First-principles data

CH3Cl (space group Cmc21) (at 6 GPa) was studied in PET-OMAD-S+D3(BJ) (machine-learned potential), where its volume equals 8.2 Å³ per atom.
Within MS-PBEl, ZrV2Se6 (space group P-31m) (remark: doubtful: it includes the strain energy of another functional's geometry) is found to have an energy of formation of -0.86 eV per atom.
Within r²SCAN, CsRbCdNiF6 (space group F-43m) (without spin polarization) is found to have a lattice constant a of 8.533 Å, a density of 5.383 g/cm³ and a mean distance to the nearest neighbour of 2.239 Å.
MnFe3Pd3Ni (space group Pmm2) was studied in SevenNet-0 (machine-learned potential) (remark: without LO-TO splitting), where its top optical phonon equals 217 cm⁻¹.
Within PBEsol, ErScP2O8 (space group I-4m2) is found to have a largest spin moment on one atom of 2.874 μB.
ordered Cd0.5Hg0.5Se0.75S0.25 (space group Pm) was studied in PBEsol, where its calculated band gap equals 0.00 eV.
Within HSE06+D3(BJ), Hf3S4SeTe (space group P3m1) ((0001) biaxial strain, ε_∥ = +1.6%, ε_⊥ = 0) is found to have a density of states within about 0.2 eV of the Fermi level of 0.127 states/eV per atom.
Within r²SCAN, CaSnCl6 (space group P312) is found to have a volume of 26.4 Å³ per atom.
Within r²SCAN+D3(BJ), CuAgSiSSe2 (space group P21) (remark: doubtful: it includes the strain energy of another functional's geometry) is found to have an energy of formation of -0.37 eV per atom.
Al7P6Sb (space group Cm) (at 0.5 gigapascals) was studied in TASK (remark: doubtful), where its mean electron mass equals 0.32 electron masses.
SrNiS3 (space group P63/mmc) was studied in r²SCAN, where its density equals 3.970 g/cm³, its mean distance to the nearest neighbour equals 2.459 Å, its lattice constant a equals 6.396 Å, its lattice constant c equals 5.726 Å and its mean distance from the S site to its 2 nearest neighbours equals 2.274 Å.
Within MS-B86bl, Ni2Co5Cu (space group Cmmm) is found to have a calculated band gap of 0.00 eV.